Simulation summary

We ran LAK on P substituting for C (next to 6 Ta) in monoclinic Zr3Ta4C7 (space group C2/m) (doped with 7.14% phosphorus) and found that its density of states within about 0.4 eV of the Fermi level is 0.269 states/eV per atom.